DFT results

[r2SCAN] WRu3 (Imm2), -4.5% uniaxial strain along [001], other dimensions held: mean nearest-neighbor separation = 2.642 angstrom, shortest center-to-vertex distance in the Ru coordination polyhedron = 2.639 angstrom, maximum distance from Ru to its first-shell neighbors = 2.747 angstrom
[PBEsol] orthorhombic AgCNTe (Pnnm): E_onset (α = 10 μm⁻¹) = 2.643 eV, reflectivity at 589 nm = 21.77 %, refractive index n (λ = 589 nm) = 2.709, k (589 nm) = 0.306, refractive index n (λ = 193 nm) = 1.675, k (193 nm) = 1.077
[PBEsol] monoclinic silver antimony sulfide (C2/c), started as C2/c: calculated band gap = 1.08 eV; vs measured: band gap = 1.7 eV (miargyrite)
[LDA] cubic Rh₇In (Fm3̄m): electronic density of states near the Fermi level (within about 0.2 eV) = 1.071 states/eV per atom